Simulation summary

When AlGaN2 (No. 26) is calculated with GGA-PBE, the a-axis lattice constant is 3.174 Å, the unit-cell parameter b is 5.489 Å and the c-axis lattice parameter is 5.144 Å.